* Ba3InO in Pm-3m: r2SCAN+D3(BJ)-ATM density of states within about 0.4 eV of the Fermi level 0.750 states/eV per atom
* Ti₅Co₂ in P1̄: HSE06 hybrid DFT density of states within about 0.4 eV of the Fermi level 0.392 states/eV per atom
* MgPtAs in F-43m, neutral Mg-on-Pt antisite, 48-atom cell: HSE06 hybrid DFT density of states within about 0.4 eV of the Fermi level 0.355 states/eV per atom
* UCo₂Si₂ in Fmmm, neutral Hᵢ, 30-atom cell: DFT-LDA density of states within about 0.4 eV of the Fermi level 1.714 states/eV per atom, spin polarisation near the Fermi level 5.08 %, net spin moment of the cell 4.98 μB, largest spin moment on one atom 1.208 μB
* D03 Fe₃Si, Pt_Si, 1 in 8: r2SCAN meta-GGA density of states within about 0.4 eV of the Fermi level 0.735 states/eV per atom, spin polarisation near the Fermi level -45.86 %, net spin moment of the cell 55.97 μB, largest spin moment on one atom 2.699 μB
* YPt3Ni2 in P6/mmm: AM05 density of states within about 0.4 eV of the Fermi level 0.880 states/eV per atom
* Ba2ZrFeO6 in Fm-3m, Sr substituting for Ba, 1 in 6: DFT (PBEsol) density of states within about 0.4 eV of the Fermi level 0.318 states/eV per atom, spin polarisation near the Fermi level -96.48 %, net spin moment of the cell 6 μB, largest spin moment on one atom 1.615 μB
* Ta₂Nb₂TiC₅ in R3m: r2SCAN+SOC density of states within about 0.4 eV of the Fermi level 0.317 states/eV per atom
* La₂Pd in R3̄m: r2SCAN meta-GGA density of states within about 0.4 eV of the Fermi level 1.048 states/eV per atom
* Ag₅InSn₂ in I4/mmm, Si_In, 1 in 4: BEEF-vdW density of states within about 0.4 eV of the Fermi level 0.319 states/eV per atom
* Pd9Te16N2 in C2/m, close pair: DFT (PBEsol) density of states within about 0.4 eV of the Fermi level 0.495 states/eV per atom, interaction energy of the pair (negative for attraction) -0.472 eV
* Rh₄Cu₂B₃ in Amm2, neutral V_Rh (site 2 of 4), 36-atom cell: HSE06 hybrid DFT density of states within about 0.4 eV of the Fermi level 0.218 states/eV per atom
* Ca6MgGa in C2/m: r2SCAN meta-GGA density of states within about 0.4 eV of the Fermi level 0.786 states/eV per atom
* Ti₆Co₇Al₁₆ in Fm3̄m, W_Ti, 1 in 6: r2SCAN meta-GGA density of states within about 0.4 eV of the Fermi level 0.567 states/eV per atom
* LaPdAgAl₂ in Cmme: DFT (PBEsol) density of states within about 0.4 eV of the Fermi level 0.673 states/eV per atom
* Y₂Ni₄GeSb₃ in P4̄m2, Bi_Sb (4-fold site), 1 in 12: SCAN+rVV10 density of states within about 0.4 eV of the Fermi level 0.461 states/eV per atom
* Ti₉FeAu₁₇ in I4mm: DFT (PBEsol) density of states within about 0.4 eV of the Fermi level 0.541 states/eV per atom
* Y₂ScGa₂ in P4/mbm, Sn_Ga, 1 in 12: BEEF-vdW density of states within about 0.4 eV of the Fermi level 0.997 states/eV per atom
* TiWRu₃Co₃ in P4mm, Zr_Ti, 1 in 4: DFT (PBEsol) density of states within about 0.4 eV of the Fermi level 1.119 states/eV per atom
* Ru₃PtNi₃Ge₄ in P3m1, neutral V_Ge (8-fold site), 33-atom cell: BEEF-vdW density of states within about 0.4 eV of the Fermi level 0.796 states/eV per atom
* TaRh in P4/nmm, neutral V_Ta, 32-atom cell: HSE06 hybrid DFT density of states within about 0.4 eV of the Fermi level 0.621 states/eV per atom
* MgRh2PtB in P4/mmm: r2SCAN meta-GGA density of states within about 0.4 eV of the Fermi level 0.600 states/eV per atom
* W in Pm-3n, In substituting for W (12-fold site), 1 in 32: DFT (PBEsol) density of states within about 0.4 eV of the Fermi level 0.527 states/eV per atom
* Pt₃Ni₅Ge₅Si₃ in Cm, neutral Ni_Ge (site 2 of 4), 32-atom cell: DFT-LDA (remark: doubtful: the average over energy may be far from the value at the Fermi level itself, and can even change the other way) density of states within about 0.4 eV of the Fermi level 0.447 states/eV per atom